Calculated properties

Calculations on tetragonal ordered SnCdSe$_{0.5}$Te$_{1.5}$ in I4/mmm, No. 139 with DFT-HSE06 (remark: doubtful: it includes the strain energy of another functional's geometry) yield a heat of formation of -0.35 eV/atom.